{"compound": "O-vacancy defect near the Hf0.5Zr0.5O2(100) (orthorhombic)/Al2O3 (amorphous) interface", "system": "2.1 Å into the orthorhombic Hf0.5Zr0.5O2 from interface 2, at a site bonded to 1 Hf + 2 Zr", "method": "HSE06", "remark": "one site in one model; this method missed its lab check", "+1/0 trap level above the valence band edge of amorphous Al2O3 [eV]": 3.41, "(+1/0) charge transition level below the CBM of amorphous Al2O3 [eV]": 2.02, "defect charge transition energy (0/-2) above the valence band edge of orthorhombic Hf0.5Zr0.5O2 [eV]": 5.09, "EC − ε(0/-2) for orthorhombic Hf0.5Zr0.5O2 [eV]": 0.47, "0/-2 trap level above the valence band edge of amorphous Al2O3 [eV]": 4.58, "(0/-2) charge transition level below the CBM of amorphous Al2O3 [eV]": 0.86}